First-principles data

PbSbAsO₆ (P312, #149) by HSE06@PBE → theoretical band gap 3.10 eV
Sr₄As₂O (100) surface (I4/mmm, #139), slab thickness = 12.0 Å by PBE → theoretical band gap 0.00 eV
Ba₂SnTiO₆ (P4/mmm, #123) by PBE → theoretical band gap 2.47 eV
Ca₂NI (R3̄m, #166) by HSE06@PBE → theoretical band gap 3.50 eV
Ag₄Pb₂HfSnSe₈ (C2, #5) by HSE06@PBE → theoretical band gap 1.28 eV
NaHFCl (R3m, #160) by PW91 → theoretical band gap 4.81 eV
ordered NbS₁.₂₅Te₀.₇₅ (Cm, #8) by HSE06 → theoretical band gap 0.00 eV
In2Te5 (I4/m) by PBE+D3(BJ) → theoretical band gap 0.89 eV